Computed values

Task: estimate the r2SCAN + T-matrix and Boltzmann transport result for barium substituting for gallium (BaGa) in GaN (charge -1, no free-carrier scattering, 1e20 defects/cm³) (remark: this method missed its lab check on dopants that give free carriers; the defect's scattering is probably a little low).
Answer: average inverse relaxation time for phonon-defect scattering at 1 THz (force-constant change ΔK only) 0.35 ns⁻¹, average inverse relaxation time for phonon-defect scattering at 1.5 THz (force-constant change ΔK only) 2.2 ns⁻¹, average inverse relaxation time for phonon-defect scattering at 2 THz (force-constant change ΔK only) 11 ns⁻¹, average inverse relaxation time for phonon-defect scattering at 3 THz (force-constant change ΔK only) 220 ns⁻¹, average inverse relaxation time for phonon-defect scattering at 4 THz (force-constant change ΔK only) 85 ns⁻¹ and average inverse relaxation time for phonon-defect scattering at 6 THz (force-constant change ΔK only) 51 ns⁻¹

Task: estimate the transition-state theory on rev-vdW-DF2//r2SCAN+rVV10 result for the reaction O-H* + HfCl4 → O-HfCl3* + HCl at a full inhibitor layer of acetic acid (bound by AcOH + OH* → C2H3O2* + H2O; 3.9 per nm²), less one molecule per cell, on amorphous Ta2O5 with 4.7 OH per nm² (1.27 nm² cell, gas at 10 Pa) (remark: not checked against measurements; one patch of a glass that a learned potential made; the slab has a lower form; with estimated vibrations).
Answer: activation energy for reaction out of the adsorbed state from the Arrhenius equation at 250 °C 0.43 eV, log10 of the rate constant from the adsorbed state in s⁻¹ at 250 °C 9.0 and log10 of the reaction probability per impingement at T = 250 °C 0.0

Q: What does HISS give for an N vacancy near the interface of Si3N4 on the polar faces of Al0.25Ga0.75N (3.3 Å into the Al0.25Ga0.75N from interface 2, the N face, (000-1), of Al0.25Ga0.75N against Si3N4, at a site bonded to 1 Al + 3 Ga) (remark: one site in one model; the same calculation in HSE06 missed its lab check)?
A: The (+1/-1) charge transition level above the VBM of Al0.25Ga0.75N is 3.30 eV.

Task: estimate the PBEsol on HSE06 geometries result for iron substituting for indium (FeIn) in cubic In2O3 (charge 0, spin 5/2, on the In site with 6 O at a mean 2.19 Å, about C2 symmetry, nucleus: In with 6 O at 2.17 to 2.21 Å, 3.8 Å from the atom with the most spin, mean of 2 alike).
Answer: ¹¹⁵In nuclear quadrupole coupling constant 144 MHz and atomic spin population (Voronoi partitioning) 0.004 electrons